{"formula": "decomposition of adsorbed SiF3N(CH3)2 to adsorbed N(CH3)2 and adsorbed SiF3 on Co/Si-terminated CoSi2(110)", "xc": "harmonic transition-state theory on RPBE//rev-vdW-DF2", "remark": "a lower path, on which other bonds change too, may exist; the reactant is unbound in this method, so this means little", "log10 of the rate constant of the forward reaction in s⁻¹ at 200 °C": 2.4, "log10 of the rate constant of the forward reaction in s⁻¹ at 300 °C": 4.1, "log10 of the rate constant of the forward reaction in s⁻¹ at 400 °C": 5.3}
{"formula": "the reaction CH3CHO* → CH3CO* + H* on Al-terminated NiAl(100)", "xc": "harmonic transition-state theory on RPBE//rev-vdW-DF2", "log10 of the rate constant of the forward reaction in s⁻¹ at 200 °C": 8.7, "log10 of the rate constant of the forward reaction in s⁻¹ at 300 °C": 9.5, "log10 of the rate constant of the forward reaction in s⁻¹ at 400 °C": 10.1, "common logarithm of the rate constant of the back reaction in s⁻¹ per site, at 300 °C and unit coverages": 6.1, "log10 of the reactive uptake coefficient per gas-surface collision at T = 300 °C": 0.0}
{"formula": "scission of surface-bound CHCCCHCHC into surface-bound CCHCHC and CHC on Rh(211) predosed with O to 5.6 atoms/nm²", "case": "1.07 nm² surface supercell", "xc": "harmonic transition-state theory on rev-vdW-DF2", "remark": "this method missed its lab check on clean surfaces' barriers; the layer rearranges into a higher form than its reference, and a lower one may exist; the search may have missed a lower arrangement of the layer", "log10 of the rate constant of the forward reaction in s⁻¹ at 200 °C": 2.4, "log10 of the rate constant of the forward reaction in s⁻¹ at 300 °C": 4.4, "log10 of the rate constant of the forward reaction in s⁻¹ at 400 °C": 5.7, "common logarithm of the rate constant of the back reaction in s⁻¹ per site, at 300 °C and unit coverages": -0.2}
{"formula": "the reaction SiF2I2* → SiFI2* + F* on Si/Ti-terminated Ti5Si3(0001)", "xc": "harmonic transition-state theory on RPBE//rev-vdW-DF2", "remark": "the program warned about an electronic state; an adsorbate has partly split; the barrier may be too low, as DFT didn't follow the whole path; it probably has a faster way to split", "log10 of the rate constant of the forward reaction in s⁻¹ at 200 °C": 11.4, "log10 of the rate constant of the forward reaction in s⁻¹ at 300 °C": 11.6, "log10 of the rate constant of the forward reaction in s⁻¹ at 400 °C": 11.8}
{"formula": "RuO(CH2CHCHCH2)* dissociation into RuO* and CH2CHCHCH2* on Ru(10-15)", "xc": "harmonic transition-state theory on rev-vdW-DF2", "remark": "this method missed its lab check on barriers; a bond is so stretched that an adsorbate may be little more than its pieces", "log10 of the rate constant of the forward reaction in s⁻¹ at 200 °C": 9.9, "log10 of the rate constant of the forward reaction in s⁻¹ at 300 °C": 10.4}
{"formula": "SiH2CH3* scission to SiHCH3* + H* on Si-terminated ZrSi2 (021) (axis convention c < a < b)", "xc": "harmonic transition-state theory on rev-vdW-DF2", "remark": "this method missed its lab check on barriers", "log10 of the rate constant of the forward reaction in s⁻¹ at 200 °C": 8.9, "log10 of the rate constant of the forward reaction in s⁻¹ at 300 °C": 9.7, "log10 of the rate constant of the forward reaction in s⁻¹ at 400 °C": 10.2, "common logarithm of the rate constant of the back reaction in s⁻¹ per site, at 300 °C and unit coverages": 7.0}
{"formula": "surface reaction Al(C2H5)3I* → Al(C2H5)3* + I* over η2-CuAl(001) (Al/Cu termination, b < c < a setting)", "xc": "harmonic transition-state theory on r2SCAN+rVV10//rev-vdW-DF2", "remark": "the same calculation in rev-vdW-DF2 missed its lab check on barriers; only an estimate, as no saddle converged", "log10 of the rate constant of the forward reaction in s⁻¹ at 200 °C": 6.2, "log10 of the rate constant of the forward reaction in s⁻¹ at 300 °C": 7.4, "log10 of the rate constant of the forward reaction in s⁻¹ at 400 °C": 8.3, "common logarithm of the rate constant of the back reaction in s⁻¹ per site, at 300 °C and unit coverages": 4.0}
{"formula": "MoF5* → MoF4* + F* on Mo(110) precovered with 7.1 CH3/nm²", "case": "1.12 nm² surface supercell", "xc": "harmonic transition-state theory on r2SCAN+rVV10//rev-vdW-DF2", "remark": "the same calculation in rev-vdW-DF2 missed its lab check on clean surfaces' barriers; the layer rearranges into a higher form than its reference, and a lower one may exist; the barrier may be too high, as the path starts above the reactants' lowest state; may be too fast, as any rise to the separated fragments isn't counted", "log10 of the rate constant of the forward reaction in s⁻¹ at 200 °C": 6.9, "log10 of the rate constant of the forward reaction in s⁻¹ at 300 °C": 8.0, "log10 of the rate constant of the forward reaction in s⁻¹ at 400 °C": 8.7}
{"formula": "the reaction Si2H6* → 2 SiH3* on Si-terminated Mo3Si(110) precovered with 3.7 PF3 per nm²", "case": "1.35 nm² cell", "xc": "harmonic transition-state theory on optB88-vdW//rev-vdW-DF2", "remark": "the same calculation in rev-vdW-DF2 missed its lab check on clean surfaces' barriers; the layer rearranges into a higher form than its reference, and a lower one may exist; the saddle is mainly another motion than the bond's breaking", "log10 of the rate constant of the forward reaction in s⁻¹ at 200 °C": 10.7, "log10 of the rate constant of the forward reaction in s⁻¹ at 300 °C": 11.0, "log10 of the rate constant of the forward reaction in s⁻¹ at 400 °C": 11.2, "common logarithm of the rate constant of the back reaction in s⁻¹ per site, at 300 °C and unit coverages": 7.6, "log10 of the reactive sticking coefficient at 300 °C, neglecting site blocking by the layer": -0.1}
{"formula": "reaction Ir(cod)(Cp)* + O* → Ir(cyclo[CCHCHCHCH])(cod)* + OH* on Ir(211)", "case": "cod: 1,5-cyclooctadiene", "xc": "harmonic transition-state theory on RPBE//rev-vdW-DF2", "remark": "an adsorbate's ring lies on the surface, and has nearly left its metal; the barrier may be far too high, as the path may not begin at the reactant's lowest pose", "200 °C forward rate constant per site at unit coverages, log10(k/s⁻¹)": -4.3, "300 °C forward rate constant per site at unit coverages, log10(k/s⁻¹)": -1.3, "400 °C forward rate constant per site at unit coverages, log10(k/s⁻¹)": 0.8, "common logarithm of the rate constant of the back reaction in s⁻¹ per site, at 300 °C and unit coverages": -10.8}
{"formula": "the reaction Ta(CH3OH)(CH3O)(NH2)* → Ta(CH3O)(NH2)* + CH3OH* on N-terminated ε-TaN(10-11)", "xc": "harmonic transition-state theory on rev-vdW-DF2", "remark": "this method missed its lab check on barriers", "log10 of the rate constant of the forward reaction in s⁻¹ at 200 °C": 7.8, "log10 of the rate constant of the forward reaction in s⁻¹ at 300 °C": 8.9, "log10 of the rate constant of the forward reaction in s⁻¹ at 400 °C": 9.8, "common logarithm of the rate constant of the back reaction in s⁻¹ per site, at 300 °C and unit coverages": 4.7}
{"formula": "reaction NiCp(NO)* → Ni(cyclo[CCHCHCHCH])(NO)* + H* on Si-terminated NiSi2(111) precovered with 7.8 Cl per nm²", "case": "1.15 nm² surface supercell", "xc": "harmonic transition-state theory on optB88-vdW//rev-vdW-DF2", "remark": "the same calculation in rev-vdW-DF2 missed its lab check on clean surfaces' barriers; an adsorbed state may be short-lived; the surface itself rearranges; the layer rearranges into a higher form than its reference, and a lower one may exist; may be too fast, as any rise to the separated fragments isn't counted", "log10 of the rate constant of the forward reaction in s⁻¹ at 200 °C": -11.8, "log10 of the rate constant of the forward reaction in s⁻¹ at 300 °C": -7.7, "log10 of the rate constant of the forward reaction in s⁻¹ at 400 °C": -4.8}
{"formula": "reaction SiH3N(CH3)2* → N(CH3)2* + SiH3* on Ni-terminated δ-Ni2Si(100) (axes b < a < c) precovered with 2.9 CH2CHCH2 per nm²", "case": "1.05 nm² surface supercell", "xc": "harmonic transition-state theory on RPBE//rev-vdW-DF2", "remark": "the layer rearranges into a higher form than its reference, and a lower one may exist; it may split as it lands; the barrier may be too high, as the path starts above the reactants' lowest state; may be too fast, as any rise to the separated fragments isn't counted", "log10 of the rate constant of the forward reaction in s⁻¹ at 200 °C": -7.2, "log10 of the rate constant of the forward reaction in s⁻¹ at 300 °C": -3.9, "log10 of the rate constant of the forward reaction in s⁻¹ at 400 °C": -1.6}
{"formula": "transfer of one chlorine atom from SiHCl3* to the surface, leaving SiHCl2*, on Co/Si-terminated CoSi(100) with Si preadsorbed at an areal density of 13.7 nm⁻²", "case": "1.17 nm² surface supercell", "xc": "harmonic transition-state theory on optB88-vdW//rev-vdW-DF2", "remark": "the same calculation in rev-vdW-DF2 missed its lab check on clean surfaces' barriers; the saddle is mainly another motion than the bond's breaking", "log10 of the rate constant of the forward reaction in s⁻¹ at 200 °C": 5.6, "log10 of the rate constant of the forward reaction in s⁻¹ at 300 °C": 6.8, "log10 of the rate constant of the forward reaction in s⁻¹ at 400 °C": 7.6, "common logarithm of the rate constant of the back reaction in s⁻¹ per site, at 300 °C and unit coverages": -2.6, "log10 of the reactive uptake coefficient per gas-surface collision at T = 300 °C": -4.6}
{"formula": "reaction Ni(iPr-dad)2* → Ni(iPr-dad)* + iPr-dad* on Ni(111)", "case": "iPr-dad: 1,4-diisopropyl-1,4-diazabutadiene", "xc": "harmonic transition-state theory on r2SCAN+rVV10//rev-vdW-DF2", "remark": "the same calculation in rev-vdW-DF2 missed its lab check on barriers; the barrier may be far too high, as the path may not begin at the reactant's lowest pose; DFT didn't follow the whole path", "log10 of the rate constant of the forward reaction in s⁻¹ at 200 °C": -3.4, "log10 of the rate constant of the forward reaction in s⁻¹ at 300 °C": -0.2, "log10 of the rate constant of the forward reaction in s⁻¹ at 400 °C": 2.0, "common logarithm of the rate constant of the back reaction in s⁻¹ per site, at 300 °C and unit coverages": -9.3, "log10 of the reactive uptake coefficient per gas-surface collision at T = 300 °C": 0.0}
{"formula": "dissociation of adsorbed SiH2CH3 into adsorbed SiHCH3 and H on Mo/Si-terminated tetragonal MoSi2(110)", "xc": "harmonic transition-state theory on RPBE//rev-vdW-DF2", "log10 of the rate constant of the forward reaction in s⁻¹ at 200 °C": 10.5, "log10 of the rate constant of the forward reaction in s⁻¹ at 300 °C": 10.9, "log10 of the rate constant of the forward reaction in s⁻¹ at 400 °C": 11.3, "common logarithm of the rate constant of the back reaction in s⁻¹ per site, at 300 °C and unit coverages": 7.7}
{"formula": "HCN* → CH* + N* on D0₂₃-ZrAl3(110), Al-terminated", "xc": "harmonic transition-state theory on RPBE//rev-vdW-DF2", "log10 of the rate constant of the forward reaction in s⁻¹ at 200 °C": 6.9, "log10 of the rate constant of the forward reaction in s⁻¹ at 300 °C": 8.0, "log10 of the rate constant of the forward reaction in s⁻¹ at 400 °C": 8.8, "common logarithm of the rate constant of the back reaction in s⁻¹ per site, at 300 °C and unit coverages": 0.3, "log10 of the reactive uptake coefficient per gas-surface collision at T = 300 °C": -0.1}
{"formula": "reaction Sc(Me-amd)Cp2* → Sc(Me-amd)(Cp)* + (Cp)* on Al/Sc-terminated Al3Sc(111)", "case": "Me-amd: N,N'-dimethylacetamidinate", "xc": "harmonic transition-state theory on RPBE//rev-vdW-DF2", "remark": "no saddle, as the path falls straight to the products; the reactant is unbound in this method, so this means little", "log10 of the rate constant of the forward reaction in s⁻¹ at 200 °C": -1.4, "log10 of the rate constant of the forward reaction in s⁻¹ at 300 °C": 0.7, "log10 of the rate constant of the forward reaction in s⁻¹ at 400 °C": 2.1}
{"formula": "decomposition of adsorbed RuH2(PF3) to adsorbed RuH2 and adsorbed PF3 on Al/Ru-terminated RuAl(110)", "xc": "harmonic transition-state theory on r2SCAN+rVV10//rev-vdW-DF2", "remark": "the same calculation in rev-vdW-DF2 missed its lab check on barriers; a ligand is bound by another atom than usual; the saddle has no imaginary mode on a rigid slab; the energy of spin polarization is rev-vdW-DF2's; the slab's lower magnetic state isn't used", "log10 of the rate constant of the forward reaction in s⁻¹ at 200 °C": 11.2, "log10 of the rate constant of the forward reaction in s⁻¹ at 300 °C": 11.5, "log10 of the rate constant of the forward reaction in s⁻¹ at 400 °C": 11.7}
{"formula": "*CH3Br → *CH3 + *Br over W(110)", "xc": "harmonic transition-state theory on optB88-vdW//rev-vdW-DF2", "remark": "the same calculation in rev-vdW-DF2 missed its lab check on barriers", "log10 of the rate constant of the forward reaction in s⁻¹ at 200 °C": 10.7, "log10 of the rate constant of the forward reaction in s⁻¹ at 300 °C": 11.2, "log10 of the rate constant of the forward reaction in s⁻¹ at 400 °C": 11.5, "common logarithm of the rate constant of the back reaction in s⁻¹ per site, at 300 °C and unit coverages": -8.2, "log10 of the reactive uptake coefficient per gas-surface collision at T = 300 °C": 0.0}
{"formula": "SiIN(C(CH3)(NCH(CH3)2))(CH(CH3)2)(a) → iPr-amd(a) + SiI(a) over NiSi(010) (Ni/Si-terminated, axes b < a < c)", "case": "iPr-amd: N,N'-diisopropylacetamidinate", "xc": "harmonic transition-state theory on r2SCAN+rVV10//rev-vdW-DF2", "remark": "the same calculation in rev-vdW-DF2 missed its lab check on barriers; the surface itself rearranges; only an estimate, as no saddle converged", "log10 of the rate constant of the forward reaction in s⁻¹ at 200 °C": 11.7, "log10 of the rate constant of the forward reaction in s⁻¹ at 300 °C": 12.0, "log10 of the rate constant of the forward reaction in s⁻¹ at 400 °C": 12.2, "common logarithm of the rate constant of the back reaction in s⁻¹ per site, at 300 °C and unit coverages": 4.6}
{"formula": "Al(C2H5)3* dissociation to Al(C2H5)2* and C2H5* on the Al-terminated Al3Ta(110) surface at a precoverage of 5.7 Br nm⁻²", "case": "1.4 nm² surface supercell", "xc": "harmonic transition-state theory on rev-vdW-DF2", "remark": "this method missed its lab check on clean surfaces' barriers; an adsorbed state may be short-lived; the barrier may be far too high, as the path may not begin at the reactant's lowest pose; the layer rearranges into a higher form than its reference, and a lower one may exist; only an estimate, as no saddle converged; may be too fast, as any rise to the separated fragments isn't counted", "log10 of the rate constant of the forward reaction in s⁻¹ at 200 °C": 8.6, "log10 of the rate constant of the forward reaction in s⁻¹ at 300 °C": 9.5, "log10 of the rate constant of the forward reaction in s⁻¹ at 400 °C": 10.0}
{"formula": "reaction Rh(CH2CHCH2)(CO)2* → Rh(CH2CHCH2)(CO)* + CO* on Si-terminated MnP-type RhSi(011) (axes b < a < c) precovered with 3.8 CH2CHCH2 per nm²", "case": "1.58 nm² surface supercell", "xc": "harmonic transition-state theory on RPBE//rev-vdW-DF2", "remark": "the layer has a lower arrangement that the search missed; the layer rearranges into a higher form than its reference, and a lower one may exist; may be too fast, as any rise to the separated fragments isn't counted; the reactant is unbound in this method, so this means little", "log10 of the rate constant of the forward reaction in s⁻¹ at 200 °C": 11.8, "log10 of the rate constant of the forward reaction in s⁻¹ at 300 °C": 12.2, "log10 of the rate constant of the forward reaction in s⁻¹ at 400 °C": 12.5}
{"formula": "SiCl4* → SiCl3* + Cl* on O-precovered, Si-terminated tetragonal WSi2(112) (12.1 O/nm²)", "case": "1.24 nm² surface supercell", "xc": "harmonic transition-state theory on RPBE//rev-vdW-DF2", "remark": "the surface itself rearranges; the barrier may be too high, as the path starts above the reactants' lowest state; the layer rearranges into a higher form than its reference, and a lower one may exist; may include a further rebuilding of the surface; the barrier may be too low, as DFT didn't follow the whole path; may be too fast, as any rise to the separated fragments isn't counted; the reactant is unbound in this method, so this means little", "log10 of the rate constant of the forward reaction in s⁻¹ at 200 °C": -12.0, "log10 of the rate constant of the forward reaction in s⁻¹ at 300 °C": -7.7, "log10 of the rate constant of the forward reaction in s⁻¹ at 400 °C": -4.6}
{"formula": "the reaction TaF5* → TaF4* + F* on Si-terminated TaSi2(10-12) precovered with 6.5 CH3 per nm²", "case": "1.53 nm² cell", "xc": "harmonic transition-state theory on optB88-vdW//rev-vdW-DF2", "remark": "the same calculation in rev-vdW-DF2 missed its lab check on clean surfaces' barriers; the surface itself rearranges; the layer rearranges into a higher form than its reference, and a lower one may exist; getting through the layer probably has a higher barrier; may be too fast, as any rise to the separated fragments isn't counted", "log10 of the rate constant of the forward reaction in s⁻¹ at 200 °C": 5.0, "log10 of the rate constant of the forward reaction in s⁻¹ at 300 °C": 6.1, "log10 of the rate constant of the forward reaction in s⁻¹ at 400 °C": 6.9, "log10 of the reactive sticking coefficient at 300 °C, neglecting site blocking by the layer": -5.4}
{"formula": "reaction Pt(CH3)3(Cp)* → Pt(CH3)2(Cp)* + CH3* on Pt(111)", "xc": "harmonic transition-state theory on RPBE//rev-vdW-DF2", "remark": "the reactant is unbound in this method, so this means little", "log10 of the rate constant of the forward reaction in s⁻¹ at 200 °C": -0.2, "log10 of the rate constant of the forward reaction in s⁻¹ at 300 °C": 2.5, "log10 of the rate constant of the forward reaction in s⁻¹ at 400 °C": 4.4}
{"formula": "reaction Cu(dmap)2* → Cu(CH3N(CH3)CH2CH(CH2)O)(dmap)* + H* on Al-terminated θ-CuAl2(001) precovered with 1.6 dmap per nm²", "case": "1.83 nm² cell, dmap: 1-dimethylamino-2-propoxide", "xc": "harmonic transition-state theory on r2SCAN+rVV10//rev-vdW-DF2", "remark": "the same calculation in rev-vdW-DF2 missed its lab check on clean surfaces' barriers; the layer rearranges into a higher form than its reference, and a lower one may exist; the surface itself rearranges; may be too fast, as any rise to the separated fragments isn't counted", "log10 of the rate constant of the forward reaction in s⁻¹ at 200 °C": -5.2, "log10 of the rate constant of the forward reaction in s⁻¹ at 300 °C": -2.0, "log10 of the rate constant of the forward reaction in s⁻¹ at 400 °C": 0.2}